Compound & Symmetry & System & Method & Remark & Result & measured \\
\hline
Ca$_{2}$Sn$_{3}$As & Cm, monoclinic & - & PBEsol & - & volume 26 Å³/atom & - \\
CuCl3 & C2/m & - & r²SCAN+D4 & - & largest spin moment on one atom 0.783 μB & - \\
Sc$_{4}$AsSe$_{3}$ & Cmmm, orthorhombic & biaxial ε$_{∥}$ = +2%, (001) plane & PET-OMat-S (machine-learned potential) & - & lowest optical phonon at the zone centre (negative if imaginary) 72.77 cm⁻¹ & - \\
Ti3SeS5 & P31m & - & rVV10 & - & density of states within about 0.4 eV of the Fermi level 0.289 states/eV per atom; shear modulus (Hill average) 25.90 GPa; Young's modulus (Hill average) 64.06 GPa; highest zone-centre vibration of the computed cell 341.9 cm⁻¹; energy of mixing from TiSe2 and TiS2 in the P-3m1 structure 0.452 meV/atom; Poisson's ratio (Hill average) 0.237 & - \\
In$_{3}$AlSbN$_{3}$ & Pmm2, orthorhombic & - & TASK & doubtful & density of states within about 0.2 eV of the Fermi level 0.102 states/eV per atom & - \\
LiAlTe2 & P-3m1 & - & SCAN+rVV10 & - & calculated band gap 0.9 eV & - \\
MgWO$_{4}$ & Cmcm, orthorhombic & - & sX-LDA & - & calculated band gap 5.9 eV & MgWO4 (wolframite, P2/c): band gap 4.06 eV (direct, optical absorption) \\
Mg$_{3}$SnSe$_{4}$ & P4/mmm, tetragonal & - & vdW-DF & - & formation energy -1.1 eV/atom & - \\
Ti$_{3}$Zn$_{2}$Ga & P$\bar{3}$m1, trigonal & - & r²SCAN+SOC & - & volume 15 Å³/atom & - \\
In2AlGaN2Sb2 & Pm & - & PBEsol & - & volume 22 Å³/atom & - \\
CuSnPTe & R3m, rhombohedral & - & HSE12s & - & density of states within about 0.2 eV of the Fermi level 0.116 states/eV per atom & - \\
FrAgF$_{5}$ & C2/m, monoclinic & - & PBEsol & - & lowest optical phonon at the zone centre (negative if imaginary) 37.91 cm⁻¹ & - \\
Ti$_{3}$Ir$_{2}$PtAl$_{3}$ & P$\bar{6}$2m, hexagonal & - & HSE06 & without LO-TO splitting & highest zone-center phonon 395 cm-1 & - \\
TaRhNiMn & I$\bar{4}$m2, tetragonal & - & LDA & doubtful: it includes the strain energy of another functional's geometry & formation energy -0.3 eV/atom & - \\
Cu2STe & P-4m2 & - & MACE-MPA-0 (machine-learned potential) & - & formation energy -0.2 eV/atom & - \\
Ge$_{4}$C & R3m, rhombohedral & - & r2SCAN & - & lowest optical phonon at the zone centre (negative if imaginary) 54.40 cm⁻¹ & - \\